DFT results

Formula  Symmetry  Theory  Surface formation energy [J m⁻²]
KO4PbV (1 0 0)  Pnma  DFT (r2SCAN)  0.31